First-principles data

Formula, Symmetry, Case, Method, Remark, Result
Li2IrSi3, P63/mmc, "neutral Si-on-Li antisite, 36-atom cell, from the pure elements", AM05, doubtful: it includes the strain energy of another functional's geometry, defect formation energy 1.44 eV
InPdBa, "P-62m, hexagonal", "(10-10)-oriented surface, 20.1 Å slab", SevenNet-0 (machine-learned potential), -, surface energy 0.30 J/m2
Ni₂PtFe₂Mn, "P4mm, tetragonal", -, PBEsol+DMFT, not the ground state, largest lasting moment of a d shell in the paramagnet 3.404 μB; largest instantaneous moment of a d shell 3.594 μB
ordered Ga₀.₄Al₀.₆Sb₀.₂P₀.₈, "Cm, monoclinic", -, HSE06 hybrid DFT, -, mean distance from Sb to its 4 nearest neighbours 2.596 Å; mean distance from P to its 4 nearest neighbours 2.383 Å
PdZrMoSe6, Cm, "sheet, 1 layer", r²SCAN+D3(BJ), -, mean distance to the nearest neighbour 2.525 Å; height between the outermost atoms 3.922 Å; lattice constant a 3.392 Å; lattice constant b 18.97 Å
ZnAl2O4 spinel, Fd-3m, "As substituting for Zn, 1 in 4", r²SCAN+rVV10, -, substitution energy 5.39 eV
ordered In₀.₅Ga₀.₅S₀.₃₇₅Se₀.₆₂₅, "P3m1, trigonal", "neutral S-on-Se antisite (site 1 of 5), simulation box of 48 atoms", HSE06+D3(BJ), -, theoretical widest gap near the Fermi level 1.489 eV; theoretical gap between filled and empty levels 1.489 eV
ordered Sn₀.₂₅Ge₀.₇₅Se₀.₂₅Te₀.₇₅, "Cm, monoclinic", "neutral Te-on-Se antisite, simulation box of 48 atoms", HSEsol, -, theoretical widest gap near the Fermi level 0.475 eV; theoretical gap between filled and empty levels 0.475 eV
HfAt₄, "P-1, triclinic", "Zr-for-Hf substitution, substituted fraction x = 1/6", HSE06+D3(BJ), -, theoretical widest gap near the Fermi level 2.214 eV; theoretical gap between filled and empty levels 2.214 eV
ordered Hf₀.₅Ti₀.₅Se₁.₅Te₀.₅, "P2₁/m, monoclinic", "Nb-for-Ti substitution, substituted fraction x = 1/4", rVV10, -, substitution energy 1.05 eV
ZnO2, Pa-3, "Pd substituting for Zn, 1 in 16", DFT (PBEsol), -, net spin moment of the cell 2 μB; largest spin moment on one atom 1.150 μB
Zn₂Au₃AgPd₄, "Amm2, orthorhombic", -, DFT (PBEsol), -, volume 15.1 Å³/atom